First-principles data

gas-phase dissociative ionization e⁻ + n-C4F9 → n-C3F7 + CF2⁺ + 2 e⁻, parent molecule: nonafluorobutyl radical / B2GP-PLYP-D3(BJ)//ωB97X-D3(BJ) (remark: not checked against measurements) / thermochemical threshold energy at 0 K: 13.46 eV
polar dissociation of an isolated AlCl2Br molecule to AlCl2⁺ and Br⁻ by electron impact / ωB97M-V//ωB97X-D3(BJ) (remark: not checked against measurements) / thermochemical threshold energy at 0 K: 8.74 eV